Simulation summary

Formula; Symmetry; Method; Result
Bi2Te; P-3m1; r2SCAN+rVV10; resistivity–mean free path product along the worst axis 971 ×10⁻¹⁶ Ω m²
La2RhCu3Ge4; #115; DFT (r2SCAN); resistivity–mean free path product along the worst axis 21.5 ×10⁻¹⁶ Ω m²
EuYbSn; #194; DFT (r2SCAN); "resistivity–mean free path product along the worst axis 62.8 ×10⁻¹⁶ Ω m²; transport spin polarization 34 %"
SrCa3GeSi3; #25; DFT (r2SCAN); resistivity–mean free path product along the worst axis 67.3 ×10⁻¹⁶ Ω m²
MgIr3B2; P6/mmm; DFT (r2SCAN); resistivity–mean free path product along the worst axis 19.0 ×10⁻¹⁶ Ω m²
SrMg9Pd2; I41/amd; DFT (r2SCAN); resistivity–mean free path product along the worst axis 19.3 ×10⁻¹⁶ Ω m²
Ti5Ni6Zn; #71; DFT (r2SCAN); resistivity–mean free path product along the worst axis 16.8 ×10⁻¹⁶ Ω m²
Gd5Fe2B6; #166; DFT (r2SCAN); "resistivity–mean free path product along the worst axis 33.0 ×10⁻¹⁶ Ω m²; transport spin polarization 28 %"
RhPd8Pt2; #12; DFT (r2SCAN); "resistivity–mean free path product along the worst axis 10.0 ×10⁻¹⁶ Ω m²; transport spin polarization 25 %"
Ta2Ni7; C2/m; DFT (r2SCAN); resistivity–mean free path product along the worst axis 22.5 ×10⁻¹⁶ Ω m²
Y4RhPd3; Pmm2; DFT (r2SCAN); resistivity–mean free path product along the worst axis 30.8 ×10⁻¹⁶ Ω m²
LaRhCuGaSn; #129; DFT (r2SCAN); resistivity–mean free path product along the worst axis 34.2 ×10⁻¹⁶ Ω m²
Bi3SiO7; #173; DFT (r2SCAN); "resistivity–mean free path product along the worst axis 216 ×10⁻¹⁶ Ω m²; transport spin polarization -95 %"
Sr4CmTi5O15; #12; r2SCAN+U; "resistivity–mean free path product along the worst axis 52.8 ×10⁻¹⁶ Ω m²; transport spin polarization -88 %"
La6MgFe2; #71; DFT (r2SCAN); "resistivity–mean free path product along the worst axis 42.3 ×10⁻¹⁶ Ω m²; transport spin polarization 14 %"
NaYbSe2; #194; r2SCAN+rVV10; resistivity–mean free path product along the worst axis 177 ×10⁻¹⁶ Ω m²